Computed values

Q: What does DFT-PBEsol give for Zr7C2N5 (P-1)?
A: The density of states within about 0.4 eV of the Fermi level is 0.291 states/eV per atom.

Task: estimate the DFT-HSE06 result for In2Ga2N3As (Cm).
Answer: theoretical band gap 0.00 eV

Q: What does HISS give for Ba_{La} (q = 0) (site 1 of 2) in La5BaS8 (I-4) (supercell of 28 atoms)?
A: The density of states within about 0.4 eV of the Fermi level is 0.410 states/eV per atom.

Task: estimate the SevenNet-l3i5 (machine-learned potential) result for the (110) surface of full-Heusler TiMn2Ge (Fm-3m) (8.2 Å film).
Answer: surface energy 1.66 J/m2

Task: estimate the PET-OMat-S (machine-learned potential) result for BiFeTi3Sc3Sb (P-6).
Answer: bulk modulus 88 GPa

Task: estimate the DFT-HSE06 result for Au_{Ag} (q = 0) in SnAgAu2 (P4/mmm) (32-atom host supercell, chemical potentials taken from the elemental phases) (remark: doubtful: it includes the strain energy of another functional's geometry).
Answer: formation energy 0.04 eV

Task: estimate the DFT-PBEsol result for a film with its surfaces parallel to the (010) planes of Cs2HOCl (~9 Å thick, indexed on the ordered crystal's axes, outermost Cs replaced by K).
Answer: ionization energy 4.87 eV

Q: What does DFT-r2SCAN give for the GaRhSr2 (11-20) surface (R3m) (10.7-Å-thick slab)?
A: The theoretical band gap is 0.00 eV.

Task: estimate the DFT-HSE06 result for the Ir2Mg4GeSi (11-20) surface (P-6m2) (10.5-Å-thick slab).
Answer: theoretical band gap 0.00 eV

Q: What does DFT-HSE06 give for the MoV8 (100) surface (I4/mmm) (4.5-Å-thick slab)?
A: The work function is 3.77 eV.

Q: What does PBEsol+D3(BJ) give for Cd substituting for Cu in MgCu2SnSe4 (Pmn21) (1 in 8) (remark: doubtful: it includes the strain energy of another functional's geometry)?
A: The substitution energy is 0.04 eV.

Task: estimate the vdW-DF-cx result for Sn_{Ir} (q = 0) (site 1 of 3) in Sn3Ir4La2Ge (P-4m2) (supercell of 30 atoms).
Answer: density of states within about 0.4 eV of the Fermi level 0.588 states/eV per atom

Q: What does DFT-PBEsol give for AlCu2Mn Heusler alloy?
A: The formation energy is -0.10 eV/atom.

Q: What does DFT-r2SCAN give for the B-tantalum(V) oxide (001) surface (8.0-Å-thick slab)?
A: The theoretical band gap is 3.42 eV.
As measured, bulk Ta2O5 (phase not stated) has a band gap of 3.9 eV.

Q: What does DFT-PBEsol give for Ga2AlV2 (P1)?
A: The volume is 14.3 Å³/atom.

Q: What does WC give for Hg_{Au} in AuMoV2 (P4/mmm) (1/8 substitution)?
A: The density of states within about 0.4 eV of the Fermi level is 1.070 states/eV per atom.